{"compound": "CaY2Se4", "space_group": "Fd-3m", "method": "PBE", "magnetic moment per atom [μ_B/atom]": 0.00}
{"compound": "TiV2Si3", "space_group": "P6_3/mmc", "method": "r2SCAN", "magnetic moment per atom [μ_B/atom]": 0.00}